First-principles data

SiHCl₃ on clean Ta(110), molecular adsorption, coverage 0.81 nm⁻² by r2SCAN+rVV10 (remark: at best metastable, as a reacted form is lower in r2SCAN+rVV10) → d_min(Cl_ads-Ta_surf) 2.95 Å, largest change in Si-Cl bond length on adsorption 0.014 Å, largest change in Si-H bond length on adsorption 0.001 Å